Simulation summary

PBEsol run on TaNbW2Si8 in Cmm2, (010) surface, 8.0 Å film finished: electronic DOS in a window of about ±0.2 eV centered on the Fermi energy = 0.508 states/eV per atom